ScYN₂ [#160], silicon substitutional on nitrogen (site 8 of 8), 1 in 24 by r2SCAN -> substitution energy 6.46 eV
B2 AlPd [#221], manganese substitutional on palladium, 1 in 16 by PBEsol (remark: doubtful) -> substitution energy 1.45 eV
SnAu₂Ba [#166], zinc substitutional on gold, 1 in 16 by r2SCAN+SOC (remark: doubtful: it includes the strain energy of another functional's geometry) -> substitution energy 0.45 eV
tetragonal V₂ZnO₄, bismuth substitutional on vanadium, 1 in 8 by PBEsol -> substitution energy 4.55 eV
Ag2Cu7 [R-3], Pd substituting for Cu (next to 6 Ag and 6 Cu), 1 in 28 by HSE06 (remark: doubtful: it includes the strain energy of another functional's geometry) -> substitution energy -0.56 eV
Al₃ZnSr₂ [#8], calcium substitutional on strontium (site 2 of 2), 1 in 8 by r2SCAN+SOC (remark: doubtful: it includes the strain energy of another functional's geometry) -> substitution energy -0.07 eV
Ir₅V₃ [#38], palladium substitutional on iridium (site 2 of 3), 1 in 20 by PBEsol -> substitution energy 0.48 eV
Ti₃PbO₇ [#11], indium substitutional on lead, 1 in 4 by AM05 (remark: doubtful: it includes the strain energy of another functional's geometry) -> substitution energy 0.86 eV
Nb₂SnO₆ [#15], vanadium substitutional on niobium, 1 in 8 by PET-MAD-S 1.6 (machine-learned potential) -> substitution energy 1.67 eV
Ga₃Cu₂Sc₃ [#63], lutetium substitutional on scandium (next to 4 Cu, 7 Ga and 4 Sc), 1 in 18 by PET-OMat-S (machine-learned potential) -> substitution energy -0.01 eV
Ir₃Sc₄ [#166], niobium substitutional on scandium (7-fold site), 1 in 16 by HSE06 -> substitution energy 0.57 eV
Zr₇As₄ [#2], phosphorus substitutional on arsenic (site 4 of 4), 1 in 16 by LDA (remark: doubtful: it includes the strain energy of another functional's geometry) -> substitution energy -0.44 eV